- N1 Ti3 Zn2 in P4_132, cubic: HSE06 hybrid DFT (remark: doubtful: it includes the strain energy of another functional's geometry) formation energy -0.74 eV/atom
- As2 Cs2 P1 in Fmmm, orthorhombic: r2SCAN meta-GGA formation energy -0.58 eV/atom
- Hf1 Si2 Ti2 in P4/mbm, tetragonal: DFT-LDA (remark: doubtful: it includes the strain energy of another functional's geometry) formation energy -0.81 eV/atom
- S1 Se4 Ta1 Te1 Zr2 in Cm, monoclinic: rev-vdW-DF2 (remark: doubtful: it includes the strain energy of another functional's geometry) formation energy -1.17 eV/atom